Measurements on unstrained GaN (β, F-43m) find a band gap of 3.23 eV (300 K, direct). According to RS-DDH, zinc-blende gallium mononitride (#216) (+1% equibiaxial strain in (110)) has a calculated min. direct gap of 2.879 eV.